DFT results

## Zr(TeO3)2 [P21/c], (001) surface
r²SCAN results
H2O adsorption energy: -0.55 eV

## ZnSc3InGa4TiO15 (100) [#5]
r²SCAN results
H2O adsorption energy: -0.65 eV

## Pb2BeSi2O7 (110) [#15]
r²SCAN results
H2O adsorption energy: -0.94 eV

## Y2ZnGa2O7 (010) [#58]
r²SCAN results
remark: with the H2O split
H2O adsorption energy: -0.88 eV